Calculated properties

InAu2SbBi2 in #160, (11-20) slab, 4.7 Å film by PBEsol => surface energy 0.5 J/m2
palladium zinc antimonide Pd8Zn2Sb in #12, (110) slab, 11.6 Å film by PBEsol => surface energy 1.7 J/m2
intermetallic MnRuCoSn in #216, (110) slab, 4.3 Å film by r2SCAN (remark: doubtful) => surface energy 1.7 J/m2
RbK4CuSb2 in R-3m, (10-10) surface, 8.5 Å film by SevenNet-l3i5 (machine-learned potential) => surface energy 0.2 J/m2
Fe5AlSi4 in P4/mmm, (101) surface, 10.8 Å film by MACE-MPA-0 (machine-learned potential) => surface energy 2.5 J/m2
Ta2NbP3 in R32, (10-10) surface, 8.2 Å film by PBEsol => surface energy 2.8 J/m2
intermetallic ScAuZnIn in #216, (110) slab, 7.0 Å film by HSE06 (remark: doubtful: it includes the strain energy of another functional's geometry) => surface energy 1.0 J/m2
PdRhSe3 in R-3, (10-10) surface, 7.3 Å film by PBEsol => surface energy 0.7 J/m2